Calculations on an isolated slab with 2 metal-atom layers built from bulk ferroelectric Pca21 Hf0.5Zr0.5O2 in the (001) orientation (c-axis polarization, alternating hafnium and zirconium planes, uptake of 1 OH⁻ per 26 Å² on the positive face and as many H⁺ on the negative face) with HSE06 on r2SCAN+rVV10 geometries (remark: not checked against measurements; it may have no barrier to the lower form; only metastable) yield a surface formation energy (mean of both faces, relative to the crystal and free H2O at 0 K) of 1.08 J m-2 and an E_form from bulk monoclinic P21/c and free molecular H2O at 0 K of 957.8 meV per cation. Calculations on an isolated HfO2(111) slab of 5 cation planes built from the cubic P-43m phase (in-plane lattice relaxed, with areas as cut, bare, held to its symmetry) with PBEsol on r2SCAN+rVV10 geometries (remark: not checked against measurements; keeps its phase only while its symmetry is held) yield a surface formation energy (mean of both faces) of 1.01 J m-2, a relative energy ΔE referenced to monoclinic P21/c bulk of 437.0 meV per cation and an absolute vacuum-level difference between the two surfaces of 0.54 eV. With one-shot HSE06 on r2SCAN+rVV10 orbitals and geometries, we obtain for a free-standing (101) slab of tetragonal (P42/nmc) ZrO2 with 8 cation layers (each surface loses 4 O per 45 Å² cell and gains 2 F per O lost, hkl referred to a 3.6 × 3.6 × 5.2 Å cell) (remark: not checked against measurements; it may have no barrier to the lower form; only metastable) a surface formation energy (mean of both faces, relative to the crystal and free HF and H2O at 0 K) of -0.91 J m-2, an excess energy over the bulk monoclinic (P21/c) polymorph and free HF and H2O molecules at 0 K of -64.0 meV per cation, a substitution energy per O replaced with 2 F, relative to the clean slab, with HF as reactant and H2O as by-product (negative if exothermic) of -1.466 eV and an ionisation potential shift relative to the clean slab (measured from the bulk valence band maximum, averaged over the two faces) of 1.69 eV. With RPBE on rescaled PBEsol geometries, we obtain for the (112) surface of Ir (Fm-3m) (unreconstructed, vicinal to (111)) (remark: not checked against measurements) a surface formation energy of 2.48 J m-2. Calculations on an unsupported (110) thin film of I41/amd anatase TiO2 with a thickness of 12 metal-atom layers (each surface carrying 1 added H2O per 25 Å²) with one-shot HSE06 on r2SCAN+rVV10 orbitals and geometries (remark: the same calculation in r2SCAN+rVV10 missed its lab check) yield a surface formation energy (mean of both faces, relative to the crystal and free H2O at 0 K) of 0.33 J m-2 and an average adsorption energy E_ads per H2O molecule, referenced to the clean slab (negative if favourable) of -1.412 eV. Calculations on a free-standing (111) film of 5 cation layers cut from cubic (fluorite, Fm-3m) CeO2 (with 5 H2O taken up on each face per 51 Å² cell) with LDA on r2SCAN+rVV10 geometries (remark: the same calculation in r2SCAN+rVV10 missed its lab check) yield a surface formation energy (mean of both faces, relative to the crystal and free H2O at 0 K) of -0.72 J m-2 and an average adsorption energy E_ads per H2O molecule, referenced to the clean slab (negative if favourable) of -1.108 eV.